Computed values

DFT-r2SCAN run on Cu2NiAl (Pmmn) finished: density of states at the Fermi energy = 0.37 per eV per atom
DFT-r2SCAN run on YTiS3 (Pnma) finished: density of states at the Fermi energy = 0.15 per eV per atom
DFT-r2SCAN run on NiTa2B3 (Fmmm) finished: density of states at the Fermi energy = 0.15 per eV per atom
DFT-r2SCAN run on Au2Sr3Si4 (C2/m) finished: density of states at the Fermi energy = 0.39 per eV per atom
DFT-r2SCAN run on AlZn2Rh3 (Cmmm) finished: density of states at the Fermi energy = 0.33 per eV per atom
DFT-r2SCAN run on PdNi2Mo (P4/mmm) finished: density of states at the Fermi energy = 0.94 per eV per atom
DFT-r2SCAN run on SnGa4In (P6/mmm) finished: density of states at the Fermi energy = 0.40 per eV per atom
DFT-r2SCAN run on ZnRhNi3 (P21/m) finished: density of states at the Fermi energy = 0.87 per eV per atom
DFT-r2SCAN run on Ga5CoHo (P4/mmm) finished: density of states at the Fermi energy = 0.25 per eV per atom
r²SCAN+rVV10 run on SnInBa2Te5 (Cmc21) finished: density of states at the Fermi energy = 0.30 per eV per atom
DFT-r2SCAN run on SnPt4Pd3 (Pmma) finished: density of states at the Fermi energy = 0.89 per eV per atom
DFT-r2SCAN run on Ga8Rh3Sr3 (Immm) finished: density of states at the Fermi energy = 0.52 per eV per atom